First-principles data

Q: What does r²SCAN give for YPt3Be2 (space group P6/mmm)?
A: The volume per atom is 14.9 Å³ per atom.

Task: estimate the HSE result for Mg7Cd3O10 (space group P4/mmm).
Answer: calculated band gap Eg 1.51 eV

Task: estimate the r²SCAN result for Co2W4O11Te2 (space group I4/mmm).
Answer: bulk modulus B0 129 GPa

Q: What does r²SCAN give for Ca3AgZnAl11Te20 (space group P1)?
A: The enthalpy of formation is -0.73 eV per atom.

Task: estimate the r2SCAN+rVV10 result for the (11-23) surface of Ti5Fe2Ru8Sn2Si3 (space group R-3m).
Answer: specific surface energy 2.74 J/m²

Q: What does r²SCAN give for Na3CuNb2Sb2O12 (space group P-1)?
A: The density is 4.90 g cm⁻³, the energy relative to competing phases is 31 meV atom⁻¹ and the energy of cohesion is 5.06 eV per atom.

Q: What does r²SCAN give for Zr5B4As2N2 (space group P-3m1)?
A: The enthalpy of formation is -1.14 eV per atom.

Task: estimate the r²SCAN result for W3B2C2 (space group P6_3/mmc).
Answer: net magnetic moment μ 0.00 μ_B/atom